DFT results

| formula | space group | system | method | result |
|---|---|---|---|---|
| monoclinic HfZr<sub>5</sub>N<sub>6</sub> | C2/m | +1.5% biaxial strain in the (010) plane | DFT-r2SCAN | longest distance from Hf to its first shell of neighbours 2.275 Å; strain normal to the (010) plane -0.999 % |
| orthorhombic Sr<sub>2</sub>HfTiO<sub>6</sub> | Pmm2 | - | DFT-PBEsol | longest distance from Hf to its first shell of neighbours 2.064 Å |
| monoclinic HfGeSi<sub>4</sub>N<sub>8</sub> | Pm | +2.25% uniaxial strain along [010] | DFT-PBEsol | longest distance from Hf to its first shell of neighbours 2.036 Å; mean transverse strain -0.470 % |
| orthorhombic HfSi<sub>2</sub>O<sub>6</sub> | C222 | - | DFT-PBE | longest distance from Hf to its first shell of neighbours 1.941 Å |
| Hf4CN3 | Pmmm | -1.2% uniaxial strain along [001] | DFT-PBE | longest distance from Hf to its first shell of neighbours 2.297 Å; mean transverse strain 0.294 % |
| orthorhombic ordered Hf<sub>0.25</sub>Ti<sub>0.75</sub>Si | Pmmm | +3% biaxial strain in the (001) plane | DFT-r2SCAN | longest distance from Hf to its first shell of neighbours 2.917 Å; strain normal to the (001) plane -2.604 % |
| orthorhombic ordered Hf<sub>0.5</sub>Ti<sub>0.5</sub>B | Pmc2<sub>1</sub> | -1.5% biaxial strain in the (001) plane | DFT-PBEsol | longest distance from Hf to its first shell of neighbours 2.555 Å; strain normal to the (001) plane 0.814 % |
| orthorhombic ordered Hf<sub>0.5</sub>Zr<sub>0.5</sub>O<sub>2</sub> | Pmmn | at 3 GPa | DFT-PBEsol | longest distance from Hf to its first shell of neighbours 2.062 Å; change in volume -1.477 % |
| HfTa2Nb2C5 | Imm2 | +3% biaxial strain in the (001) plane | DFT-PBE | longest distance from Hf to its first shell of neighbours 2.318 Å; strain normal to the (001) plane -1.659 % |
| orthorhombic HfZr<sub>2</sub>Ni<sub>3</sub>Al<sub>3</sub> | Amm2 | +3% biaxial strain in the (001) plane | DFT-PBE | longest distance from Hf to its first shell of neighbours 3.043 Å; strain normal to the (001) plane -2.711 % |
| orthorhombic SrSc<sub>2</sub>HfO<sub>6</sub> | Imm2 | +1.5% biaxial strain in the (001) plane | DFT-PBEsol | longest distance from Hf to its first shell of neighbours 2.087 Å; strain normal to the (001) plane -1.097 % |
| orthorhombic hafnium silicate (HfSiO<sub>4</sub>) | Fmmm | -1.2% biaxial strain in the (100) plane | DFT-PBEsol | longest distance from Hf to its first shell of neighbours 1.929 Å; strain normal to the (100) plane 1.345 % |
| monoclinic ordered Hf<sub>0.5</sub>Ti<sub>0.5</sub>O<sub>2</sub> | C2/m | -1.2% biaxial strain in the (001) plane | DFT-PBEsol | longest distance from Hf to its first shell of neighbours 2.139 Å; strain normal to the (001) plane 1.236 % |
| Hf3TiN4 | Cmmm | - | DFT-r2SCAN | longest distance from Hf to its first shell of neighbours 2.238 Å |
| monoclinic Hf<sub>2</sub>P<sub>3</sub>I<sub>3</sub> | Pm | +0.8% biaxial strain in the (001) plane | PBE+D3(BJ) | longest distance from Hf to its first shell of neighbours 2.567 Å; strain normal to the (001) plane -0.651 % |
| monoclinic HfSi<sub>3</sub>O<sub>8</sub> | C2 | -0.8% uniaxial strain along [001] | DFT-PBE | longest distance from Hf to its first shell of neighbours 1.943 Å; mean transverse strain 0.058 % |
| monoclinic Hf<sub>8</sub>C<sub>3</sub>N<sub>3</sub> | C2/m | +2% biaxial strain in the (001) plane | DFT-r2SCAN | longest distance from Hf to its first shell of neighbours 2.362 Å; strain normal to the (001) plane -1.429 % |
| Hf3CoNiSi3 | Amm2 | -0.8% biaxial strain in the (001) plane | DFT-PBE | longest distance from Hf to its first shell of neighbours 3.383 Å; strain normal to the (001) plane 0.762 % |
| monoclinic hafnium oxide | - | +4.5% biaxial strain in the (001) plane | DFT-PBEsol | longest distance from Hf to its first shell of neighbours 2.330 Å; strain normal to the (001) plane -3.392 % |
| orthorhombic HfNb<sub>7</sub>C<sub>2</sub>N<sub>6</sub> | Pmm2 | at 10 GPa | DFT-PBE | longest distance from Hf to its first shell of neighbours 2.234 Å; change in volume -3.124 % |
| HfTi3O8 | P2/m | -0.5% biaxial strain in the (001) plane | DFT-PBEsol | longest distance from Hf to its first shell of neighbours 2.084 Å; strain normal to the (001) plane 0.637 % |
| orthorhombic Pb<sub>2</sub>HfSnO<sub>6</sub> | Pmm2 | - | DFT-r2SCAN | longest distance from Hf to its first shell of neighbours 2.127 Å |
| orthorhombic CrTiHfN<sub>3</sub> | Imm2 | - | DFT-PBEsol | longest distance from Hf to its first shell of neighbours 2.206 Å |
| monoclinic Hf<sub>2</sub>Ti<sub>2</sub>VSi<sub>3</sub> | Pm | +1.5% biaxial strain in the (010) plane | DFT-PBE | longest distance from Hf to its first shell of neighbours 2.948 Å; strain normal to the (010) plane -1.599 % |
| orthorhombic MgHf<sub>2</sub>O<sub>5</sub> | Cmcm | +1% biaxial strain in the (010) plane | DFT-PBEsol | longest distance from Hf to its first shell of neighbours 2.221 Å; strain normal to the (010) plane -0.790 % |
| HfVO4 | Cmmm | - | DFT-PBEsol | longest distance from Hf to its first shell of neighbours 2.081 Å |
| orthorhombic HfZr<sub>2</sub>NbO<sub>8</sub> | Pmm2 | -1% biaxial strain in the (001) plane | DFT-PBEsol | longest distance from Hf to its first shell of neighbours 2.053 Å; strain normal to the (001) plane 0.496 % |
| monoclinic Hf<sub>2</sub>TiS<sub>3</sub>Se<sub>3</sub> | Cm | -0.75% biaxial strain in the (001) plane | r2SCAN+D3(BJ) | longest distance from Hf to its first shell of neighbours 2.643 Å; strain normal to the (001) plane 0.356 % |
| HfNb4N5 | Immm | - | DFT-PBEsol | longest distance from Hf to its first shell of neighbours 2.181 Å |
| triclinic ordered Hf<sub>0.25</sub>Zr<sub>0.75</sub>O<sub>2</sub> | P1 | - | DFT-PBE | longest distance from Hf to its first shell of neighbours 2.265 Å |
| monoclinic HfPtSe<sub>4</sub> | P2/m | -0.5% biaxial strain in the (100) plane | r2SCAN+D3(BJ) | longest distance from Hf to its first shell of neighbours 2.662 Å; strain normal to the (100) plane 0.452 % |
| orthorhombic HfNb<sub>2</sub>TiO<sub>8</sub> | Cmm2 | - | DFT-PBEsol | longest distance from Hf to its first shell of neighbours 2.082 Å |